Crystal, Symmetry, System, Theory, Remark, Result, experiment
MgO2, Pa-3, "Ag substituting for Mg, 1 in 16", DFT-LDA, doubtful: it includes the strain energy of another functional's geometry, substitutional energy 6.33 eV, -
Be4Si3CN8, C2, -, hybrid DFT (HSE06), -, directional harmonic mean hole mass ⟨1/mh*⟩⁻¹ 0.680 m0; excess enthalpy over a mechanical mixture of I-42d BeCN2 and I-42d BeSiN2 68.83 meV atom⁻¹, -
RhCoPt2, R-3m, "(11-20) face, 8.1 Å thick film", DFT (PBEsol), -, specific surface energy 2.48 J m-2, -
Cu2CdGeS3Te, Cm, "Cl substituting for S (site 1 of 2), 1 in 12", r2SCAN+D3(BJ)+SOC, doubtful: it includes the strain energy of another functional's geometry, substitutional energy 0.36 eV, -
RbSnCl3, R-3, "neutral Sn-on-Cl antisite defect (Sn_Cl), pure-element reservoirs, 30-atom supercell", hybrid DFT (HSE06), doubtful: it includes the strain energy of another functional's geometry, defect formation enthalpy ΔHf 4.59 eV, -
AgAlGeSe4, I-4, "neutral Ge vacancy, 35-atom cell", evGW@r2SCAN, -, computed max. energy gap near EF 2.734 eV; computed highest occupied to lowest unoccupied eigenvalue gap 2.734 eV, undoped AgAlGeSe4 (phase not stated): band gap = 2.02 eV
LiLuTe2, R-3m, "(11-20) surface, 10.5 Å film", hybrid DFT (HSE06), -, computed band gap 1.75 eV, -
Ag12Zn3Ga, P4/mmm, "neutral vacant Ag site (Va_Ag) (site 3 of 5), pure-element reservoirs, 32-atom supercell", DFT (r2SCAN), -, defect formation enthalpy ΔHf 0.62 eV, -
Mo, Pm-3n, "(001) face, 10.6 Å thick film", DFT (r2SCAN), -, specific surface energy 3.04 J m-2, Mo (Im-3m): mean surface energy = 1.96 J/m² (solid at melting point)
HfGaAl2, Fmmm, -, hybrid DFT (HSE06), -, computed band gap 0.00 eV, -
Ti3TaGa2C2, P3m1, "C-site Cl (Cl_C) (next to 6 Ti), 1 out of 8", AM05, -, D(E) averaged from about 0.4 eV below to about 0.4 eV above EF 0.395 states/eV per atom, -
LuCuIn, P-62m, "(10-10) face, 18.9 Å thick film", DFT (r2SCAN), -, work function Φ 3.60 eV, -
AgF, P6_3/mmc, "Ag-site Cd (Cd_Ag), 1 out of 18", DFT-LDA, -, computed highest occupied to lowest unoccupied eigenvalue gap 0.000 eV, -
CsNbCl6, R-3m, "Nb-site Ta (Ta_Nb), 1 out of 4", DFT (PBEsol), -, substitutional energy -0.53 eV, -
CdHg3Se2Te2, R3m, "(11-20) face, 4.5 Å thick film", HSE12, -, computed Eg (direct) 2.337 eV, -
TaMo6, R-3, "Ta-site Nb (Nb_Ta), 1 out of 5", DFT (r2SCAN), -, substitutional energy 0.09 eV, -